Simulation summary

Task: estimate the HSE06 result for Al on Hf's site next to Sc on Hf's site in HfZrO4 (Pc) (an ordered alloy) (remark: the host may rearrange around Al_Hf–Sc_Hf(+1); the host may rearrange around Al_Hf(+1)).
Answer: association energy (energy cost of separating the pair) for Al_Hf⁺¹ + Sc_Hf⁰ ⇌ (Al_Hf–Sc_Hf)⁺¹ 1.47 eV

Q: What does HSE06 give for the (2 0 -1) surface of Ag3P11 (Cm) (outermost layer 2 P, subsurface P and Ag, from the bulk band edges)?
A: The electron affinity χ is 3.87 eV.

Task: estimate the r2SCAN result for the (011) surface of W2NiB2 (Immm) (ending in Ni over WB and, on the other side, ending in WB over WB).
Answer: average surface energy of the two slab faces 3.75 J m-2 and average isotropic surface stress (positive = tensile) 4.0 N/m

Task: estimate the r2SCAN result for the (1 1 0) surface of L12 ScIr3 (Pm-3m) (outermost layer half a plane of Ir, subsurface ScIr).
Answer: surface relaxation Δz of the outer Ir atoms (relative to the slab center, outward positive) -0.21 angstrom

Q: What does HSE06 give for the (1 1 1) surface of FeSi-type RuGe (outermost layer Ge, subsurface 3 Ru, from the bulk band edges)?
A: The ionization potential (IP) is 4.97 eV.

Task: estimate the r2SCAN result for a neutral vacant Ga site in Zn9Ga2Al (P4/mmm) (Ga-rich) (remark: ends as Zn on Ga's site beside a vacancy of Zn).
Answer: formation energy E_f 0.19 eV

Q: What does HSE06 give for a Si substitutional on Ga in AgCuGa2O4 (P-6m2)?
A: The (+1/0) charge transition level above the VBM is 1.58 eV and the (+1/0) charge transition level below the CBM is 0.06 eV.

Q: What does r2SCAN give for the (101) surface of LaZnSbO (P4/nmm) (ending in La over ZnO)?
A: The surface relaxation Δz of the outer La atoms (relative to the slab center, outward positive) is -0.30 angstrom.

Task: estimate the r2SCAN result for the (1 0 1) surface of SrFe2P2 (I4/mmm) (outermost layer P, subsurface Fe).
Answer: surface energy per unit area 1.17 J m-2

Task: estimate the r2SCAN with HSE06 band edges result for Sr vacancy in Sr2BN2F (Pnma) (site 4c at 0.18 0.25 0.52, in the growth that favours it most) (remark: further charges may be stable).
Answer: formation energy (E_F = E_g/2) 3.22 eV

Task: estimate the r2SCAN with HSE06 band edges result for O on Bi's site in half-Heusler ScNiBi (F-43m) (in the growth that favours it most) (remark: further charges may be stable).
Answer: formation energy (charge -2, Fermi level at VBM) 4.92 eV and formation energy (charge -3, Fermi level at VBM) 5.10 eV

Q: What does r2SCAN with HSE06 band edges give for Sr vacancy in Ba3Sr4O7 (Immm) (site 4i at 0 0 0.43, in the growth that favours it most) (remark: further charges may be stable)?
A: The formation energy (E_F = E_g/2) is -0.48 eV.

Q: What does HSE06 give for the (0001) surface of sulfoapatite Ba10(PO4)6S (outermost layer Ba, subsurface 3 O, from the bulk band edges)?
A: The electron affinity χ is 0.04 eV.

Task: estimate the HSE06 result for the (1 1 0) surface of enargite Cu3AsS4 (outermost layer CuS, subsurface CuS and CuS, from the bulk band edges).
Answer: ionization potential (IP) 5.41 eV

Q: What does r2SCAN with HSE06 band edges give for interstitial H in SnTe3O8 (Ia-3)?
A: The (+1/-1) charge transition level above the VBM is 3.81 eV and the (+1/-1) charge transition level below the CBM is 0.84 eV.

Q: What does r2SCAN+rVV10 with HSE06 band edges give for Li on Cd's site in Cd2SeS (P-4m2)?
A: The (0/-1) charge transition level above the VBM is 0.09 eV and the (0/-1) charge transition level below the CBM is 1.67 eV.

Q: What does r2SCAN give for a dilute Cu solute in TaSiAs (P4/nmm) (remark: it replaces Si; with a chemical potential of -0.37 eV for the replaced atom)?
A: The enthalpy of solution from the pure element is 0.23 eV.

Task: estimate the r2SCAN result for the (0 0 1) surface of Sr2PtIn2 (C2/m) (outermost layer In, subsurface Sr).
Answer: surface energy per unit area 0.74 J m-2

Task: estimate the r2SCAN result for the (0 0 1) surface of Ni5Ge3 (C2/c) (outermost layer Ni, subsurface Ni and Ge).
Answer: work function 4.69 eV

Task: estimate the HSE06 result for an O substitutional on P next to a Si substitutional on Ga in zinc-blende gallium(III) phosphide.
Answer: association energy (energy cost of separating the pair) for p-type limit, E_F = E_v -0.03 eV, association energy (energy cost of separating the pair) for E_F = E_v + E_g/2 0.38 eV and association energy (energy cost of separating the pair) for neutral pair from neutral constituents 1.76 eV

Q: What does r2SCAN+rVV10 with HSE06 band edges give for F on Se's site in Mg2HgCdSe4 (I-42m)?
A: The (+1/-1) charge transition level above the VBM is 1.47 eV and the (+1/-1) charge transition level below the CBM is 0.51 eV.

Task: estimate the HSE06 result for BiIn2AlSe6 (C2/c).
Answer: calculated bandgap in the monolayer limit 2.36 eV

Task: estimate the r2SCAN result for a neutral vacant Mo site in Y2Mo3Si4 (P2_1/c) (site 4e at 0.25 0.66 0.25, Mo-rich).
Answer: formation energy E_f 2.58 eV

Task: estimate the r2SCAN result for the (0001) surface of TaRu3 (R-3m) (outermost layer 3 Ru, subsurface Ta).
Answer: surface energy per unit area 2.56 J m-2